Relaxed structures from a DFT study of Mn on Al's site at the As core of the 30° Shockley partial in AlAs (F-43m)

They can include metastable forms and reference structures, such as a clean host or a free molecule. Learned potentials proposed many of the starting structures, and made any amorphous part.

The defect in the dipole's cell (Al287As288Mn, charge -1, net moment 5 μB), relaxed in r2SCAN:
576
Lattice="21.4726 -19.6914 0.9582 20.3661 19.6914 -0.876 0 0 16.0645" pbc="T T T"
As 12.513 9.429 -0.383
Al 14.851 10.234 -0.257
Al 28.769 10.239 -0.312
As 17.214 6.14 -0.208
As 24.184 6.131 -0.177
Al 19.537 6.949 -0.175
Al 26.496 6.946 -0.231
As 19.513 9.408 -0.188
As 26.465 9.402 -0.234
Al 21.833 10.223 -0.182
As 14.878 12.698 -0.23
Al 17.212 13.511 -0.154
Al 24.151 13.501 -0.175
Al 24.252 3.674 -0.12
As 21.836 12.682 -0.146
As 17.278 15.971 -0.064
As 24.175 15.959 -0.099
Al 15.215 0.395 0.024
Al 22.062 0.398 0.029
Al 19.611 16.806 -0.041
As 12.995 -0.463 0.121
As 17.586 -3.689 0.206
Al 26.907 -2.86 0.222
Al 13.017 -2.895 0.282
As 29.341 -6.946 0.38
As 31.692 -3.594 0.369
Al 10.746 -6.294 0.471
Al 31.671 -6.079 0.471
As 10.782 -3.889 0.48
As 8.403 -7.013 0.597
Al 6.11 -2.893 0.716
Al 34.048 -2.819 0.826
As 6.143 -0.423 0.844
Al 3.911 0.446 0.954
As 41.281 -0.422 1.064
Al 38.981 0.41 1.129
As 34.213 -0.375 1.226
As 4.236 2.889 1.204
Al 6.604 3.68 1.272
As 6.656 6.146 1.37
Al 34.544 3.75 1.476
As 34.585 6.199 1.513
Al 9.002 6.943 1.548
As 11.402 2.891 1.602
As 32.237 3.022 1.635
Al 11.346 10.27 1.605
As 13.711 6.151 1.7
Al 29.954 7.009 1.658
As 29.938 9.454 1.678
As 9.633 -0.594 1.78
Al 13.717 3.683 1.76
Al 27.721 3.682 1.827
As 20.703 6.13 1.84
As 27.661 6.143 1.77
Al 23.02 6.945 1.831
Al 16.036 6.959 1.785
As 16.025 9.421 1.763
As 22.991 9.403 1.822
Al 18.351 10.231 1.818
Al 25.305 10.217 1.783
As 25.298 12.672 1.815
As 30.08 -0.426 1.918
As 18.449 2.858 1.888
As 25.418 2.859 1.892
Al 20.765 3.672 1.901
As 18.367 12.691 1.855
Al 20.69 13.51 1.873
Al 23.065 16.805 1.936
As 23.254 -0.422 2.038
Al 25.558 0.402 2.003
As 20.744 15.97 1.959
As 16.29 -0.413 2.105
Al 18.589 0.403 2.055
Mn 11.861 0.477 2.138
As 18.76 -16.818 2.208
Al 21.076 -15.987 2.169
As 21.145 -13.527 2.247
As 21.078 -3.692 2.182
Al 16.425 -2.867 2.215
Al 23.394 -2.876 2.183
Al 16.528 -12.691 2.309
Al 23.469 -12.708 2.254
As 16.532 -10.237 2.335
As 23.492 -10.246 2.282
Al 18.844 -9.42 2.287
Al 25.82 -9.431 2.324
As 18.822 -6.964 2.271
As 25.812 -6.969 2.296
Al 21.137 -6.148 2.252
As 14.13 -3.702 2.319
As 28.097 -3.686 2.27
Al 30.421 -2.827 2.305
Al 32.214 0.669 2.3
Al 14.179 -6.154 2.356
Al 28.14 -6.144 2.365
Al 9.561 -2.977 2.396
As 30.494 -10.268 2.464
Al 11.894 -9.447 2.468
As 11.88 -7.002 2.502
As 32.84 -6.941 2.511
Al 7.24 -6.204 2.616
Al 35.185 -6.157 2.726
As 7.257 -3.76 2.673
Al 7.528 0.388 2.72
As 35.242 -3.696 2.815
Al 37.596 -2.885 2.91
As 2.845 -0.422 2.974
Al 0.555 0.418 3.033
As 37.82 -0.431 3.115
Al 35.519 0.374 3.216
As 7.819 2.813 3.26
As 35.665 2.856 3.444
Al 33.431 6.997 3.542
Al 10.195 3.599 3.563
As 10.174 6.09 3.591
As 12.512 9.421 3.637
Al 31.142 3.823 3.676
As 31.101 6.256 3.663
Al 12.507 6.941 3.684
Al 28.779 10.246 3.701
As 14.919 2.844 3.811
As 28.886 2.86 3.825
As 17.206 6.127 3.807
As 24.189 6.134 3.837
Al 19.531 6.943 3.842
Al 26.5 6.957 3.782
As 19.514 9.405 3.828
As 26.47 9.414 3.78
Al 14.847 10.235 3.76
Al 21.835 10.224 3.834
As 14.869 12.702 3.789
Al 24.165 13.51 3.84
As 21.944 2.856 3.917
Al 17.249 3.663 3.873
Al 24.251 3.676 3.892
As 21.847 12.687 3.869
Al 17.203 13.511 3.865
As 24.221 15.974 3.915
As 26.687 -0.42 4.044
Al 22.088 0.401 4.033
Al 28.991 0.383 3.962
As 17.26 15.971 3.961
Al 19.592 16.803 3.979
As 19.792 -0.42 4.053
Al 15.053 0.387 4.095
As 22.223 -16.811 4.171
Al 17.602 -15.996 4.231
Al 24.556 -15.984 4.178
As 17.604 -3.697 4.217
As 24.574 -3.696 4.213
Al 19.908 -2.874 4.182
Al 26.896 -2.867 4.245
As 17.669 -13.531 4.301
As 24.629 -13.522 4.265
Al 19.984 -12.707 4.263
Al 26.965 -12.709 4.326
As 20.001 -10.245 4.292
As 26.997 -10.241 4.345
Al 22.322 -9.427 4.287
As 15.353 -6.977 4.346
As 22.306 -6.968 4.268
Al 17.659 -6.151 4.282
Al 24.63 -6.154 4.29
Al 12.972 -2.894 4.344
As 12.765 -0.483 4.274
As 13.069 -10.254 4.444
Al 15.375 -9.428 4.354
Al 29.331 -9.418 4.449
As 29.345 -6.941 4.397
As 31.707 -3.585 4.38
Al 10.688 -6.14 4.493
Al 31.676 -6.074 4.485
As 10.646 -3.659 4.5
As 8.395 -6.995 4.611
Al 6.181 -2.898 4.723
Al 34.086 -2.848 4.828
As 6.441 -0.433 4.812
Al 4.105 0.412 4.942
Al 32.282 0.668 4.891
As 41.215 -0.424 5.094
Al 38.921 0.412 5.165
As 4.269 2.871 5.211
As 34.423 -0.44 5.259
Al 6.623 3.672 5.259
As 6.664 6.14 5.375
Al 34.568 3.753 5.477
As 34.593 6.201 5.531
Al 9.003 6.945 5.559
Al 11.346 10.271 5.62
As 11.392 2.773 5.684
As 32.28 2.999 5.655
As 13.69 6.116 5.72
Al 29.948 7.016 5.687
As 29.935 9.458 5.698
Al 13.729 3.643 5.793
Al 27.711 3.686 5.817
As 27.657 6.146 5.783
Al 16.023 6.939 5.799
Al 23.023 6.945 5.845
As 16.017 9.405 5.776
As 22.991 9.402 5.838
Al 18.346 10.222 5.832
Al 25.306 10.215 5.799
As 25.296 12.669 5.837
As 18.455 2.859 5.897
As 25.409 2.86 5.905
Al 20.771 3.673 5.914
As 20.706 6.131 5.855
As 18.367 12.684 5.867
Al 20.691 13.508 5.884
Al 23.069 16.809 5.937
As 30.275 -0.362 5.96
Al 18.625 0.404 6.043
Al 25.527 0.403 6.033
As 20.748 15.969 5.965
As 16.338 -0.425 6.062
As 23.231 -0.424 6.065
As 18.746 -16.817 6.225
Al 21.065 -15.986 6.186
As 21.076 -3.694 6.204
Al 16.439 -2.878 6.218
Al 23.39 -2.877 6.202
As 21.14 -13.525 6.263
Al 16.533 -12.688 6.324
Al 23.463 -12.7 6.27
As 23.492 -10.239 6.298
Al 18.845 -9.421 6.306
Al 25.822 -9.423 6.341
As 18.821 -6.965 6.293
As 25.82 -6.96 6.311
Al 21.136 -6.15 6.271
As 14.154 -3.742 6.316
As 28.122 -3.664 6.282
Al 30.451 -2.793 6.317
Al 11.693 0.372 6.296
As 16.533 -10.234 6.356
As 11.882 -7.011 6.447
Al 14.192 -6.186 6.366
Al 28.15 -6.129 6.38
As 30.494 -10.268 6.48
Al 11.893 -9.454 6.451
As 32.837 -6.941 6.528
Al 7.239 -6.214 6.643
Al 9.548 -3.01 6.634
As 7.238 -3.769 6.726
Al 35.18 -6.156 6.752
As 35.228 -3.694 6.856
Al 37.58 -2.878 6.938
As 2.873 -0.415 6.917
Al 0.576 0.419 7.001
Al 7.381 0.434 6.955
As 37.769 -0.42 7.174
As 9.555 -0.605 7.268
Al 35.468 0.433 7.304
As 7.782 2.858 7.296
As 35.664 2.892 7.473
Al 10.174 3.603 7.615
As 10.172 6.087 7.601
Al 33.426 7.004 7.556
Al 31.121 3.761 7.666
As 31.111 6.211 7.669
Al 12.506 6.94 7.702
As 12.511 9.419 7.651
Al 28.769 10.237 7.721
As 14.961 2.854 7.835
As 28.853 2.885 7.83
As 17.213 6.139 7.822
Al 26.497 6.946 7.801
As 19.513 9.408 7.844
As 26.465 9.403 7.798
Al 14.849 10.228 7.775
Al 21.833 10.223 7.85
As 14.877 12.693 7.802
Al 29.027 0.435 7.913
As 21.942 2.855 7.935
Al 17.279 3.681 7.888
Al 24.253 3.674 7.911
As 24.185 6.131 7.855
Al 19.537 6.949 7.857
As 21.836 12.682 7.886
Al 17.21 13.509 7.878
Al 24.151 13.5 7.856
As 24.175 15.958 7.933
As 26.726 -0.41 8.031
As 17.277 15.969 7.968
Al 19.61 16.805 7.991
As 19.766 -0.418 8.083
Al 15.243 0.409 8.075
Al 22.07 0.399 8.061
As 22.23 -16.812 8.177
Al 24.564 -15.986 8.181
As 17.595 -3.694 8.24
As 24.584 -3.69 8.226
Al 19.902 -2.873 8.201
As 13.002 -0.465 8.203
Al 17.607 -15.989 8.254
As 17.672 -13.527 8.319
As 24.63 -13.525 8.271
Al 19.986 -12.705 8.281
Al 26.967 -12.719 8.335
As 20.006 -10.245 8.308
Al 22.325 -9.425 8.304
As 22.312 -6.966 8.283
Al 17.653 -6.151 8.301
Al 24.635 -6.149 8.304
Al 13.024 -2.927 8.33
Al 26.906 -2.859 8.253
As 26.996 -10.249 8.358
Al 15.367 -9.432 8.376
As 15.344 -6.979 8.376
As 29.34 -6.946 8.413
As 31.692 -3.595 8.401
As 13.049 -10.234 8.461
Al 29.329 -9.423 8.464
Al 10.748 -6.306 8.502
Al 31.67 -6.08 8.504
As 10.782 -3.896 8.51
As 8.403 -7.013 8.628
Al 6.109 -2.899 8.745
Al 34.047 -2.819 8.858
As 6.155 -0.426 8.881
Al 3.917 0.443 8.988
As 41.28 -0.423 9.096
Al 38.981 0.41 9.161
As 4.238 2.888 9.236
As 34.212 -0.376 9.258
Al 6.602 3.684 9.299
As 6.654 6.148 9.401
Al 34.544 3.749 9.508
As 34.585 6.198 9.545
Al 9.002 6.934 9.578
Al 11.346 10.266 9.637
As 11.436 2.818 9.689
As 32.236 3.021 9.667
As 13.704 6.137 9.735
Al 29.954 7.009 9.691
As 29.939 9.454 9.711
As 9.6 -0.615 9.799
Al 13.761 3.673 9.809
As 27.662 6.144 9.802
Al 16.035 6.951 9.818
As 16.021 9.413 9.796
Al 25.308 10.219 9.815
As 25.301 12.675 9.848
As 18.455 2.86 9.92
As 25.419 2.86 9.924
Al 20.772 3.674 9.933
Al 27.722 3.683 9.859
As 20.705 6.132 9.873
Al 23.022 6.947 9.863
As 22.993 9.405 9.854
Al 18.349 10.227 9.85
As 18.366 12.688 9.888
Al 20.689 13.509 9.905
As 30.08 -0.426 9.95
Al 25.562 0.403 10.035
As 20.742 15.969 9.991
Al 23.063 16.804 9.969
As 16.311 -0.417 10.14
As 23.26 -0.422 10.07
Al 11.791 0.404 10.111
Al 18.61 0.406 10.089
As 18.76 -16.818 10.24
Al 21.075 -15.988 10.2
As 21.083 -3.693 10.215
Al 16.44 -2.873 10.249
Al 23.398 -2.876 10.216
As 21.143 -13.527 10.279
Al 16.529 -12.695 10.342
Al 23.467 -12.708 10.285
As 23.491 -10.246 10.314
Al 18.846 -9.424 10.32
As 18.826 -6.968 10.304
As 25.811 -6.968 10.327
Al 21.141 -6.15 10.284
As 28.096 -3.684 10.302
Al 30.42 -2.827 10.337
Al 32.213 0.669 10.333
As 16.535 -10.243 10.369
Al 25.818 -9.43 10.355
Al 14.184 -6.168 10.392
Al 28.138 -6.141 10.395
As 14.143 -3.711 10.358
Al 9.571 -3.015 10.439
As 30.494 -10.275 10.495
Al 11.896 -9.45 10.5
As 11.882 -7.004 10.535
As 32.839 -6.944 10.542
Al 7.243 -6.203 10.649
As 7.257 -3.753 10.705
Al 35.184 -6.159 10.758
As 35.241 -3.697 10.847
Al 7.503 0.414 10.772
Al 37.595 -2.886 10.942
As 2.844 -0.422 11.005
As 37.819 -0.431 11.146
Al 0.553 0.419 11.064
Al 35.518 0.374 11.247
As 7.819 2.828 11.295
As 35.665 2.856 11.476
Al 10.194 3.59 11.637
As 10.179 6.079 11.616
Al 33.432 6.996 11.574
Al 31.142 3.823 11.708
As 31.102 6.257 11.695
Al 12.509 6.939 11.722
As 12.512 9.418 11.668
Al 28.78 10.249 11.734
As 17.209 6.132 11.841
Al 26.502 6.959 11.814
As 26.472 9.416 11.813
Al 14.847 10.233 11.793
As 14.869 12.7 11.821
As 14.94 2.855 11.86
As 21.947 2.858 11.95
As 28.886 2.861 11.857
Al 17.27 3.671 11.911
Al 24.254 3.678 11.925
As 24.191 6.136 11.869
Al 19.534 6.946 11.875
As 19.515 9.407 11.86
Al 21.836 10.226 11.866
As 21.848 12.688 11.901
Al 17.203 13.51 11.898
Al 24.166 13.511 11.873
As 24.221 15.975 11.947
Al 28.992 0.383 11.995
As 17.26 15.97 11.993
Al 19.591 16.803 12.011
As 19.804 -0.421 12.086
As 26.688 -0.42 12.078
Al 15.08 0.403 12.114
Al 22.097 0.403 12.066
As 22.222 -16.811 12.202
Al 24.554 -15.983 12.21
As 24.575 -3.696 12.247
Al 19.915 -2.875 12.214
As 12.743 -0.422 12.239
Al 17.602 -15.997 12.263
As 17.67 -13.532 12.335
As 24.626 -13.522 12.295
Al 19.984 -12.707 12.295
As 20.002 -10.246 12.326
Al 22.322 -9.427 12.32
As 22.307 -6.968 12.301
Al 17.664 -6.154 12.314
Al 24.631 -6.153 12.323
As 17.611 -3.7 12.251
Al 12.961 -2.877 12.35
Al 26.896 -2.866 12.278
Al 26.961 -12.706 12.357
As 26.995 -10.239 12.375
Al 15.377 -9.433 12.387
As 15.359 -6.983 12.38
As 29.344 -6.938 12.425
As 31.707 -3.584 12.412
As 13.07 -10.255 12.477
Al 29.329 -9.414 12.475
Al 10.693 -6.143 12.528
Al 31.676 -6.073 12.516
As 10.647 -3.656 12.544
As 8.397 -6.991 12.644
Al 6.179 -2.895 12.76
Al 34.086 -2.848 12.86
As 6.435 -0.429 12.851
Al 32.282 0.668 12.923
Al 4.098 0.414 12.975
As 41.213 -0.424 13.124
Al 38.919 0.412 13.197
As 4.265 2.873 13.243
As 34.423 -0.44 13.291
Al 6.616 3.678 13.303
As 6.662 6.146 13.403
Al 34.568 3.754 13.509
As 34.593 6.201 13.564
Al 9 6.958 13.579
As 11.388 2.79 13.733
As 32.28 2.999 13.687
Al 29.948 7.018 13.72
As 29.936 9.46 13.731
Al 11.346 10.274 13.65
Al 13.731 3.648 13.842
Al 27.712 3.687 13.849
As 13.691 6.12 13.757
As 27.657 6.147 13.815
Al 16.025 6.942 13.835
As 16.018 9.407 13.809
Al 25.307 10.215 13.832
As 18.461 2.861 13.935
As 25.41 2.86 13.938
Al 20.775 3.675 13.948
As 20.708 6.132 13.888
Al 23.024 6.946 13.878
As 22.992 9.403 13.87
Al 18.347 10.223 13.865
As 18.367 12.685 13.899
As 25.296 12.669 13.869
Al 20.691 13.508 13.917
As 30.276 -0.362 13.993
As 20.748 15.969 13.996
Al 23.068 16.81 13.97
As 16.34 -0.422 14.081
As 23.232 -0.424 14.1
Al 18.627 0.406 14.066
Al 25.527 0.403 14.067
Al 21.064 -15.986 14.219
As 21.076 -3.693 14.239
Al 16.435 -2.876 14.244
Al 23.391 -2.877 14.236
As 18.745 -16.817 14.258
As 21.14 -13.525 14.296
Al 23.463 -12.7 14.303
As 23.493 -10.239 14.33
Al 18.846 -9.42 14.34
As 18.822 -6.964 14.327
As 25.821 -6.96 14.344
Al 21.137 -6.15 14.304
As 14.144 -3.725 14.327
As 28.123 -3.664 14.315
Al 30.452 -2.792 14.35
Al 11.664 0.385 14.337
Al 16.533 -12.688 14.358
As 16.534 -10.235 14.391
Al 25.822 -9.423 14.374
Al 14.188 -6.173 14.386
Al 28.15 -6.129 14.412
As 30.493 -10.259 14.502
Al 11.894 -9.452 14.484
As 11.884 -7.008 14.482
As 32.837 -6.938 14.558
Al 7.238 -6.213 14.678
Al 9.54 -2.998 14.68
Al 35.181 -6.154 14.784
As 7.234 -3.77 14.76
As 35.228 -3.693 14.888
As 2.867 -0.414 14.948
Al 37.581 -2.878 14.97
Al 0.572 0.42 15.031
Al 7.382 0.441 14.995
As 37.769 -0.42 15.206
As 9.541 -0.605 15.308
Al 35.469 0.434 15.336
As 7.782 2.869 15.327
As 35.664 2.892 15.506
As 10.162 6.13 15.615
Al 33.426 7.005 15.588
Al 10.167 3.657 15.657
Al 31.121 3.761 15.698
As 31.111 6.212 15.701
Al 12.505 6.952 15.737
Al 29.027 0.435 15.946
As 14.957 2.851 15.872
As 28.853 2.885 15.862
Al 17.269 3.68 15.922
As 21.942 2.855 15.97
As 19.756 -0.416 16.114
As 26.726 -0.411 16.065
As 22.228 -16.811 16.209
Al 24.562 -15.985 16.215
Al 19.895 -2.871 16.232
Al 17.608 -15.989 16.287
As 24.631 -13.524 16.303
Al 19.986 -12.704 16.314
As 20.006 -10.244 16.342
Al 22.326 -9.425 16.337
As 22.312 -6.966 16.317
Al 17.648 -6.145 16.332
Al 24.635 -6.149 16.338
As 24.584 -3.69 16.26
As 17.672 -13.526 16.353
Al 26.969 -12.719 16.37
As 26.997 -10.249 16.39
Al 15.364 -9.423 16.406
As 15.338 -6.968 16.401
As 13.049 -10.232 16.493
Al 29.33 -9.423 16.494
